First-principles data

ZnO:Ca (4.17 cat%), layered hexagonal structure with the layers fixed flat, unstressed, disorder represented by a single Zn46Ca2O48 quasirandom cell by DFT (PBEsol) (remark: not checked against measurements) → lattice parameter a 3.432 Å, c 4.494 Å